DFT results

compound, system, method, remark, smallest of the three pseudocubic lattice parameters [Å], intermediate pseudocubic lattice parameter [Å], maximum pseudocubic lattice parameter [Å]
tetragonal polymorph of ZrO₂ (P42/nmc) with 6.25% of its cation sites taken by Y and 6.25% by Nb, "clamped to the polar phase's (001) plane at -2% biaxial strain, in its own lowest orientation, one quasi-random Zr28Y2Nb2O64 cell", r2SCAN+rVV10, not checked against measurements, 4.968, 5.170, 5.215